Simulation summary

crystal; space group; functional; remark; DOS near EF (about ±0.2 eV) [states/eV per atom]
Lu2In3Zn3; Pmm2, no. 25; DFT (LDA); doubtful; 0.423